Relaxed structures from a DFT study of interstitial O near the interface of Al2O3 on cation-terminated In0.5Ga0.5As(001)

They can include metastable forms and reference structures, such as a clean host or a free molecule. Learned potentials proposed many of the starting structures, and made any amorphous part.

A periodic cell (Al116As96Ga56H4In56O197, charge -1, net moment 1 μB), relaxed in HSE06:
525
Lattice="11.849 11.7451 0 -11.849 11.7451 0 0.4268 0.5867 31.418" pbc="T T T"
In -5.346 5.636 0.038
In 0.47 11.88 0.02
Ga -2.78 3.118 0.089
O 7.879 10.591 0.129
In -11.33 11.847 0.095
O -4.07 10.512 0.157
Ga 2.708 15.042 0.234
Ga 2.668 3.416 0.33
In -0.452 6.605 0.292
In -0.484 18.344 0.28
In -5.881 11.592 0.481
In 6.129 11.77 0.458
O -3.512 13.626 0.544
Ga -8.996 9.079 0.85
Ga 2.892 9.159 0.838
Ga -2.912 9.253 0.87
Ga 8.944 9.256 0.879
As 4.27 4.936 1.545
As 4.388 16.49 1.544
As -1.611 4.698 1.672
As 7.633 13.529 1.664
As -1.626 16.466 1.68
As -4.33 7.433 1.79
As 7.466 7.514 1.763
As -10.16 13.42 1.845
As 1.663 13.413 1.811
As 1.488 19.157 1.844
As 1.479 7.512 1.858
As -1.367 10.815 1.877
As 10.546 10.773 1.878
As -4.533 13.276 1.923
As 4.407 10.62 2.014
As -7.54 10.5 2.088
In -6.065 15.156 3.04
In 0.029 3.203 3.132
In 0.011 14.946 3.1
In 5.924 14.997 3.084
Ga 9.012 12.09 3.241
Ga 3.071 17.799 3.218
Ga -3.025 17.874 3.238
Ga -2.965 6.051 3.283
Ga 2.978 6.089 3.265
In -5.88 8.9 3.325
In 5.986 8.979 3.318
In 0.014 9.162 3.31
Ga -2.909 12.004 3.35
In 0.06 20.852 3.318
Ga -8.882 12.085 3.437
Ga 2.981 12.089 3.39
As 1.648 16.345 4.648
As -1.557 1.833 4.731
As -4.341 4.604 4.72
As 1.605 4.62 4.707
As -1.567 7.581 4.703
As -4.276 10.451 4.73
As 7.611 10.555 4.668
As 4.44 13.545 4.721
As -7.411 13.569 4.719
As -1.574 13.572 4.718
As -4.365 16.386 4.679
As -1.571 19.326 4.692
As 4.293 7.615 4.752
As -10.199 10.526 4.825
As 1.654 10.549 4.8
As 4.303 19.299 4.778
In -5.858 12.006 6.144
In 0.073 17.868 6.113
In 0.015 0.305 6.177
Ga -2.939 3.214 6.22
Ga 3.005 3.207 6.19
In -5.888 6.106 6.193
In 0.049 6.13 6.164
In 5.949 6.15 6.158
Ga -2.916 9.024 6.206
Ga 8.94 9.08 6.157
In 6.016 12.01 6.15
In 0.018 12.063 6.162
Ga -2.96 14.979 6.177
Ga 3.017 14.952 6.178
Ga -8.844 9.069 6.26
Ga 3.007 9.091 6.251
As 4.37 4.684 7.649
As 7.557 7.623 7.629
As -1.553 10.549 7.628
As 10.292 10.552 7.641
As -4.28 13.469 7.65
As 1.647 13.489 7.648
As -1.547 16.436 7.618
As 1.642 1.738 7.657
As -1.554 4.687 7.661
As -4.296 7.583 7.67
As 1.627 7.601 7.667
As -7.449 10.561 7.66
As 4.404 10.575 7.657
As 7.57 13.468 7.679
As 4.367 16.406 7.67
As 1.625 19.324 7.665
In 0.046 3.21 9.116
Ga -2.907 6.141 9.129
Ga 3.014 6.142 9.111
In -5.875 9.081 9.126
In 0.029 9.086 9.105
In 5.976 9.086 9.116
Ga -8.835 12.019 9.114
Ga -2.904 12.006 9.111
Ga 3.02 12.027 9.113
Ga 8.946 12.003 9.132
In -5.874 14.959 9.097
In 0.039 14.962 9.097
In 5.978 14.952 9.127
Ga -2.902 17.908 9.082
Ga 3.012 17.878 9.121
In 0.03 20.823 9.1
As -4.268 4.684 10.593
As 1.634 4.701 10.578
As -1.534 7.602 10.596
As 4.396 7.587 10.581
As -10.221 10.546 10.564
As -4.263 10.534 10.587
As 7.581 10.531 10.595
As 1.63 10.554 10.563
As -7.464 13.497 10.575
As -1.529 13.474 10.582
As 4.381 13.493 10.592
As 10.322 13.472 10.598
As -4.26 16.439 10.556
As 1.626 16.439 10.578
As -1.537 19.343 10.587
As 4.393 19.328 10.588
Ga 3.01 3.237 12.009
Ga 8.938 9.044 12.049
Ga 2.983 9.05 11.984
In -5.825 12.058 12.024
In 6.022 12.053 12.035
Ga -2.884 14.983 12.017
Ga 3.003 14.981 12.017
Ga 8.968 14.976 12.038
Ga 2.982 20.794 11.989
In 0.07 6.158 12.089
In 6.025 6.153 12.069
Ga -2.91 9.05 12.051
In 0.062 12.012 12.073
In 11.915 12.006 12.078
In 0.066 17.902 12.086
In 6.019 17.903 12.087
As -7.468 10.522 13.367
As 4.376 10.518 13.372
As 1.637 1.819 13.493
As 4.4 4.669 13.492
As -1.551 10.505 13.51
As 10.298 10.498 13.509
As -4.243 13.559 13.494
As 1.63 13.563 13.498
As 7.606 13.552 13.505
As -1.507 16.401 13.549
As 4.395 16.413 13.498
As -1.502 4.658 13.555
As -4.216 7.59 13.594
As 1.647 7.649 13.562
As -4.218 19.328 13.588
As 1.646 19.391 13.561
Ga -8.786 12.029 14.769
Ga 3.057 12.025 14.772
Ga 3.042 6.13 14.947
In 5.972 9.148 14.888
In -5.874 9.157 14.89
Ga 8.977 12.046 14.907
Ga -2.875 12.054 14.906
Ga 3.041 17.876 14.95
In -5.89 14.956 14.998
In 5.959 14.956 15.001
In 0.077 3.237 15.095
Ga -2.838 6.077 15.082
In -0.052 9.013 15.06
In 0.07 14.982 15.096
Ga -2.841 17.816 15.078
In -0.051 20.755 15.059
As -10.263 10.715 16.222
As 1.581 10.716 16.23
As -4.408 10.774 16.318
As 7.441 10.766 16.312
As -7.337 13.233 16.338
As 4.513 13.229 16.333
As 4.495 7.579 16.381
As 4.499 19.326 16.378
As 1.756 4.712 16.5
As -1.486 13.361 16.495
As 10.368 13.358 16.49
As -4.223 16.295 16.532
As 7.628 16.297 16.531
As 1.756 16.455 16.496
As -1.46 7.454 16.683
As -1.46 19.194 16.677
Ga 2.895 9.067 17.411
Ga 2.901 20.814 17.406
Ga -3.09 9.123 17.5
Ga 8.76 9.116 17.492
Ga -8.768 14.667 17.641
Ga 3.083 14.664 17.634
In -5.436 6.465 17.796
In 6.408 6.46 17.795
In 0.42 0.523 18.01
In 0.409 12.267 18.02
Ga -2.984 14.585 18.012
Ga 8.871 14.585 18.004
O 1.538 8.008 18.167
O 1.541 19.754 18.158
In 0.495 6.204 18.311
In 6.103 12.148 18.278
In -5.751 12.153 18.286
In 0.495 17.951 18.301
O -4.465 8.173 18.395
O 7.385 8.168 18.387
O 1.633 2.137 18.595
O 1.635 13.879 18.585
O -3.991 13.249 18.933
O 7.865 13.247 18.923
O 4.359 15.087 18.942
H -2.211 3.731 19.023
O -7.499 15.087 18.954
H -2.22 15.485 19.026
O -9.002 10.028 19.086
O 2.848 10.024 19.092
O -3.073 10.165 19.125
O 8.779 10.164 19.114
O 3.397 6.026 19.524
O 3.413 17.775 19.511
Al 1.389 8.993 19.6
O -7.48 12.458 19.602
O 4.374 12.454 19.592
Al 1.39 20.739 19.59
O -6.09 10.266 19.679
O 5.762 10.265 19.672
O 0.748 4.635 19.767
Al 4.602 4.844 19.8
Al -4.602 9.307 19.763
Al 7.249 9.306 19.752
O 0.762 16.385 19.758
Al 4.614 16.589 19.79
O -5.762 17.586 19.783
O 6.103 17.581 19.785
O -0.302 21.101 19.844
O -0.303 9.353 19.854
O -0.181 11.78 19.938
O 11.681 11.78 19.93
Al 1.187 2.972 20.081
Al -1.625 10.646 20.132
Al 10.225 10.649 20.12
Al -7.776 10.8 20.143
Al 4.078 10.796 20.141
Al 1.191 14.718 20.069
O -0.027 6.966 20.467
O -0.018 18.718 20.46
Al -7.439 14.001 20.586
Al 4.421 14.001 20.569
Al 8.058 13.231 20.743
O -0.341 2.509 20.833
Al -3.801 13.227 20.754
O -0.346 14.258 20.8
O -5.538 13.958 20.904
O 6.322 13.965 20.891
O 2.313 20.073 20.942
Al 3.135 6.817 21.007
O 2.308 8.325 20.953
Al 3.145 18.566 20.991
O 2.637 2.944 21.097
O -2.241 12.239 21.117
O 9.617 12.243 21.102
O 2.645 14.687 21.08
O -4.612 8.213 21.194
O 7.234 8.216 21.184
Al 0.504 17.273 21.24
Al 0.496 5.524 21.251
Al -0.797 8.348 21.341
Al -0.795 20.1 21.331
Al -5.604 6.714 21.353
Al 6.237 6.72 21.351
O -2.219 9.536 21.406
O -7.057 15.774 21.382
O 4.799 15.775 21.372
O -2.216 21.291 21.397
O -3.239 14.848 21.494
O 8.617 14.848 21.497
Al -0.39 12.606 21.63
Al 11.472 12.59 21.614
O -8.618 10.634 21.789
O 3.238 10.624 21.793
O -4.465 11.936 21.923
O 7.397 11.943 21.913
Al -1.509 15.04 21.926
Al -5.098 15.438 21.91
Al 6.762 15.439 21.905
Al -1.508 3.29 21.956
O 2.159 5.666 21.995
O 4.594 6.934 21.985
O 2.168 17.418 21.984
O 4.6 18.679 21.975
O -0.848 4.917 22.236
O -7.503 12.946 22.178
O 4.361 12.943 22.155
O -0.841 16.661 22.222
O -4.879 17.189 22.34
O 6.981 17.188 22.35
Al 3.108 4.091 22.445
O -10.558 12.682 22.388
O 1.298 12.672 22.363
Al 3.118 15.838 22.424
O -1.908 19.145 22.447
O -1.903 7.395 22.475
Al -3.308 8.551 22.492
O 0.386 9.047 22.524
Al 2.202 9.255 22.471
Al -3.31 20.303 22.478
O 0.39 20.799 22.52
Al 2.206 21.005 22.456
Al -5.822 12.841 22.613
Al 6.039 12.842 22.602
Al -2.824 11.492 22.799
Al 9.035 11.497 22.792
Al -8.938 12.112 22.827
Al 2.923 12.117 22.795
O -0.939 11.433 23.013
O 10.919 11.44 22.992
O -0.79 14.047 23.214
O -0.794 2.341 23.272
O 6.578 14.442 23.347
O -5.274 14.439 23.355
Al -1.521 6.035 23.5
Al -1.522 17.793 23.474
O 1.654 3.753 23.62
O 2.924 8.098 23.628
O 8.596 9.966 23.646
O 1.652 15.496 23.58
O 2.943 19.863 23.614
O 4.201 4.763 23.699
O -3.255 9.962 23.657
O 4.205 16.509 23.684
Al 1.075 2.07 23.792
Al 3.855 6.566 23.81
O -4.196 7.688 23.831
Al 0.002 10.221 23.81
Al 1.097 13.807 23.765
Al 3.855 18.316 23.793
O -4.204 19.438 23.811
Al 0.012 21.982 23.801
O -2.96 12.904 23.946
O 8.905 12.902 23.946
Al -4.52 5.988 24.038
Al -4.529 17.739 24.024
O 1.848 22.09 24.045
O 1.834 10.326 24.059
O -2.851 5.178 24.243
O -2.854 16.928 24.196
O 2.853 13.039 24.331
O -5.632 12.209 24.38
O 6.235 12.208 24.363
O -9.009 13.034 24.366
O -0.045 18.12 24.414
O -0.048 6.353 24.452
Al -4.465 13.517 24.594
Al 7.399 13.52 24.579
Al 1.237 5.109 24.747
O 5.324 6.817 24.739
Al 1.235 16.867 24.69
O 5.325 18.565 24.726
Al -1.481 13.417 24.881
Al 10.352 13.447 24.926
Al -3.626 8.943 25.09
Al 8.217 8.946 25.076
Al 2.44 8.976 25.089
Al 2.459 20.737 25.074
O 0.283 1.463 25.24
O -0.781 9.548 25.23
O 0.295 13.181 25.197
Al -6.762 16.412 25.246
Al 5.08 16.416 25.232
O -5.001 16.529 25.214
O 6.84 16.54 25.241
O 2.674 17.705 25.218
O -0.771 21.326 25.226
O 2.685 5.942 25.265
O 6.399 9.549 25.383
O -5.448 9.555 25.393
O -2.317 19.324 25.504
O -2.33 7.564 25.553
Al -3.272 4.154 25.728
Al -0.402 7.764 25.71
O -1.548 15.102 25.726
Al -3.25 15.887 25.656
Al -0.391 19.536 25.676
O -1.564 3.381 25.813
Al 6.142 11.233 25.845
Al -6.406 8.166 25.887
Al 5.436 8.169 25.902
Al -5.727 11.235 25.863
Al -8.113 13.225 25.892
Al 3.755 13.216 25.855
O 4.664 14.79 25.946
O -3.957 14.27 26.046
O 7.891 14.268 26.033
O -7.176 14.783 25.967
O 1.288 8.307 26.205
O 3.766 8.771 26.202
O 1.298 20.081 26.185
O 3.777 20.514 26.197
O 1.087 4.313 26.329
O -2.043 12.237 26.266
O 9.793 12.262 26.293
O 1.085 16.06 26.26
O -7.229 11.822 26.548
O 4.639 11.822 26.512
O -3.211 9.707 26.677
O 8.64 9.708 26.664
Al -1.51 10.501 26.689
Al 10.329 10.521 26.69
Al 0.786 1.064 26.845
Al 0.797 12.789 26.806
O 4.595 5.364 26.914
O 4.556 17.119 26.886
Al 2.675 5.119 27.038
O 0.297 11.175 27.039
Al -0.376 15.419 27.047
Al 2.651 16.86 26.992
Al -2.422 18.431 27.019
O -0.659 18.362 27.034
Al -0.378 3.679 27.114
O -0.675 6.575 27.067
Al -2.439 6.668 27.066
O -5.248 7.484 27.084
O 6.628 7.48 27.061
O 2.453 13.219 27.085
O -9.411 13.252 27.131
O 0.294 22.937 27.062
O -4.857 12.068 27.207
O 7.006 12.052 27.204
O -3.044 16.811 27.165
O -3.118 5.072 27.263
Al -3.325 13.014 27.347
Al 8.499 13.057 27.385
Al 2.646 8.105 27.591
Al 2.647 19.855 27.573
Al -6.928 15.416 27.737
Al 4.877 15.421 27.719
O -0.216 13.829 27.821
O -0.26 2.074 27.88
O 1.961 18.216 27.947
O 1.957 6.465 27.991
Al -4.187 8.866 28.025
Al 7.663 8.856 28.013
Al 5.68 6.334 28.123
Al 5.615 18.095 28.123
O 3.166 3.827 28.216
O -0.986 9.472 28.212
O 3.127 15.555 28.177
O -0.988 21.221 28.206
Al 5.473 12.108 28.34
O 4.214 7.567 28.376
O -5.77 9.714 28.436
O 6.083 9.703 28.432
Al -6.405 12.122 28.357
O 4.958 13.844 28.439
O -2.875 14.426 28.437
O -5.476 16.341 28.425
Al 0.303 17.983 28.43
O -2.945 19.241 28.425
O 4.198 19.319 28.394
Al 0.298 6.221 28.466
O -2.959 7.491 28.467
O -6.902 13.848 28.477
O 8.712 14.447 28.521
O 6.258 16.389 28.476
Al 0.403 10.441 28.609
Al -3.707 15.969 28.624
O -0.01 16.263 28.624
Al 0.417 22.157 28.605
O -0.058 4.507 28.705
O 1.996 9.541 28.668
Al 3.146 13.669 28.716
Al 7.993 15.999 28.728
O 2.013 21.28 28.667
O -2.593 12.087 28.843
Al -8.734 13.73 28.77
O 9.289 12.105 28.854
O 3.777 11.886 29.108
O -8.105 11.915 29.157
Al -1.267 13.231 29.176
Al 10.676 13.106 29.259
Al 5.23 8.549 29.428
Al -6.63 8.571 29.425
Al -1.837 20.237 29.444
Al -1.836 8.502 29.458
O -3.375 9.547 29.485
O 8.477 9.54 29.476
O 6.22 7.102 29.729
O -0.378 7.21 29.69
Al 3.067 10.476 29.742
O -0.071 11.806 29.686
O -0.365 18.959 29.67
O -0.021 23.495 29.733
O -5.656 7.117 29.759
Al -8.788 10.48 29.762
Al -3.751 11.195 29.809
Al 8.115 11.187 29.788
O -5.327 12.032 29.843
O 6.551 12.037 29.828
O 1.736 2.14 29.914
O 1.825 13.854 29.888
Al 0.777 15.283 29.922
Al 0.657 3.542 30.051
O -3.227 16.588 30.203
O -3.548 4.761 30.453
O -0.788 14.469 30.471
O -0.952 2.674 30.562
O -7.651 9.372 30.588
O 4.191 9.365 30.575
H 4.217 14.97 30.729
H -7.75 15.05 30.758
O 1.58 16.39 31.005
O 1.467 4.66 31.112
O -1.438 8.784 31.198
O -9.701 10.751 31.236
O 2.159 10.801 31.211
O -1.439 20.524 31.188
Ga -2.124 15.592 31.311
In -4.782 17.852 31.38
